Computed values

PET-MAD-S 1.6 (machine-learned potential) gives ordered Mg0.25Cd0.75F2 in Immm, No. 71 a formation energy of -2.80 eV per atom. r2SCAN gives Ca2AsH in P-3m1, No. 164 a formation energy of -0.80 eV per atom. BEEF-vdW predicts that W4GeSi7 in Pmm2 has a formation energy of -0.25 eV per atom. LDA gives BaSrMg4Au2Ag2 in Amm2 a formation energy of -0.43 eV per atom.